First-principles data

Task: estimate the r2SCAN meta-GGA result for substitutional Sn on the Ga site at a perfect basal ⟨a⟩ screw dislocation in gallium mononitride [P6_3mc, no. 186] (Burgers vector 1/3⟨11-20⟩, line along ⟨11-20⟩, core structure: shuffle set, in the middle of a six-membered ring, one defect per 12.7 Å of line).
Answer: distance from Sn to its nearest atom (at the core, charge +1) 2.07 Å, Löwdin charge of Sn (at the core, charge +1) 1.47 e, distance of its best site from the core's centre (charge +1) 1.3 Å and excess Voronoi volume of its best site in the clean core (charge +1) 2.1 %

Q: What does RPBE give for Sn on Ni's site at the 1/2⟨110⟩ edge dislocation in Ni [Fm-3m] (Burgers vector 1/2⟨110⟩, line along ⟨112⟩, glide plane (111), one defect per 8.7 Å of line)?
A: The distance from Sn to its nearest atom (at the core) is 2.53 Å, the Löwdin charge of Sn (at the core) is -0.64 e, the Hirshfeld moment of Sn (at the core) is 0.05 μB, the distance of its best site from the core's centre is 3.0 Å and the excess Voronoi volume of its best site in the clean core is 6.3 %.